Calculations on the ligand transfer F* + SiCl4 → Cl* + SiFCl3, which hands Cl to the added Zn atom (originally bonded to 5 F) on ZnF2(110) with one added ZnF2 unit (1.65 nm² cell) with rev-vdW-DF2//r²SCAN+rVV10 (remark: r2SCAN+rVV10 missed its lab check on barriers; a barrierless path may exist; the product has a lower form) yield a max_(i<j) (Ej − Ei) along the reaction path, including desorption of 0.59 eV.
With RPBE on rescaled r²SCAN geometries, we obtain for an isolated 0.66 nm thick (101) slab of Pt2Si (space group #139) (6 atomic layers, both faces Pt-terminated and cut 0.82 Å above the next Si layer, 300 K, current along [010]) (remark: not checked against measurements) a conductance per unit width in the ballistic limit (Fermi energy shifted by -0.2 eV) of 4.00 G₀/nm, a conductance per unit width in the ballistic limit (Fermi energy shifted by -0.1 eV) of 4.04 G₀/nm, a conductance per unit width in the ballistic limit (Fermi energy shifted by +0.1 eV) of 4.36 G₀/nm and a conductance per unit width in the ballistic limit (Fermi energy shifted by +0.2 eV) of 4.90 G₀/nm.
Calculations on the (Na_{Mg} + B_{Mg}) complex in MgO (space group #225) (in its lowest form at each charge) with DFT (r2SCAN) (remark: the supercell may bias an open shell's anisotropy; not checked against measurements) yield a lower bound over defect orientations of the formation energy change per unit tensile biaxial strain in the (001) plane, charge -1, Fermi level at VBM of -99 meV/%, a maximum dE_f/dε over defect orientations for biaxial tensile strain in the (001) plane, q = -1, EF at the VBM of -91 meV/%, a lowest slope of formation energy vs. tensile strain among defect orientations, uniaxial stress along [110], charge -1, Fermi level at the valence band maximum of -86 meV/% and a formation energy change per unit tensile strain under [110] uniaxial stress, highest value over orientations, q = -1, EF at the valence band maximum of 0 meV/%.
Calculations on the (O_{i} + Si_{Y}) complex in cubic O3Y2 (in its lowest form at each charge) with hybrid DFT (HSE06) (remark: the pair may not be bound; not checked against measurements) yield a ΔEf (q = -3, EF = E_VBM) at a hydrostatic volume change ΔV/V0 = -1.5% of 141 meV, a ΔEf (q = -3, EF = E_VBM) at a hydrostatic volume change ΔV/V0 = +1.5% of -148 meV, a formation energy shift for q = -3 at EF = EV under -2% in-plane biaxial strain on (001), energetically preferred orientation of 34 meV, a formation energy shift for q = -3 at EF = EV under +2% in-plane biaxial strain on (001), energetically preferred orientation of -489 meV, a ΔE_form (-1% strain, uniaxial stress ∥ [110], q = -3, EF at VBM, most stable orientation) of -46 meV and a ΔE_form (+1% strain, uniaxial stress ∥ [110], q = -3, EF at VBM, most stable orientation) of -143 meV.
Calculations on a surface Ir atom (bonded to 9 Ir, and to Cl of the adsorbate; 0.1 Å above the adsorbate-free surface's top heavy atom; one of 2 alike) beside intact adsorbed WOCl4 on bare Ir(111) (coverage 0.98 per nm²) with r²SCAN on r²SCAN+rVV10 geometries (remark: partly dissociated, with a bond stretched by over 18%; at best metastable, as a reacted form is lower) yield a ground-state Bader charge of Ir of 0.09 e and a final-state partial charge on Ir from Bader analysis, including the charge of the core hole of -0.07 e.
Calculations on Mg_{Zr} in monoclinic O2Zr (space group #14) (net spin 1 μB at charge -1 and 0 μB at charge -2) with HISS (remark: one charge is never the lowest (negative U); the host also self-traps holes; such barriers missed their lab check, and real ones can be far lower) yield an Eb (Marcus), hole capture, q = -2 of 0.00 eV.
With ωB97M-V//r²SCAN+rVV10, we obtain for the ligand transfer F* + Hhfac → hfac* + HF, which hands hfac to a top Li atom (originally bonded to 5 F) on LiF(100) (1.18 nm² cell) (remark: r2SCAN+rVV10 missed its lab check on barriers; a higher saddle may lie on the way; a lower path may exist; no saddle was found; the barrier may be largely the molecule's release from another site; the product has a lower form) a max_(i<j) (Ej − Ei) along the reaction path, including desorption of 1.86 eV.
Calculations on the Ta-F pair (Ta on Cu's site and F on Cu's site) in Cu (space group Fm-3m) (108-site supercell, 2.01 Å apart, on lattice sites 2.53 Å apart, sharing 4 host neighbours) with RPBE on rescaled r²SCAN geometries (remark: the same calculation in r2SCAN missed its lab check on indium's pairs in Cu and Ag; the interaction reaches far, so further shells and periodic images may matter) yield a binding energy Eb (positive values indicate an attractive interaction) of 0.579 eV.